formula & space group & system & method & remark & top optical phonon [cm⁻¹] \\
\hline
orthorhombic Al2MgSe4 & Cccm & - & GGA-PBEsol & without LO-TO splitting & 423 \\
monoclinic Sn2Mg2P3As & C2 & biaxially strained by +2.25% in the (001) plane, cell otherwise fixed & HISS & without LO-TO splitting & 347 \\
Li2GeTe3 & Imm2 & - & GGA-PBEsol & without LO-TO splitting & 342 \\
wurtzite-stannite Ag2ZnSiS4 & - & - & SevenNet-l3i5 (machine-learned potential) & without LO-TO splitting & 494 \\
MoVS2Se2 & P3m1 & at 1 GPa & r2SCAN+D3(BJ) & without LO-TO splitting & 441 \\
rhombohedral GaLuCO & R-3m & - & SevenNet-l3i5+D3(BJ) (machine-learned potential) & without LO-TO splitting & 617 \\
tetragonal PtPd5 & P4/mmm & - & HSE & without LO-TO splitting & 222 \\
rhombohedral Cd4HgSTe4 & R3m & under biaxial strain of +0.8% in the (0001) plane & MACE-MPA-0 (machine-learned potential) & without LO-TO splitting & 243 \\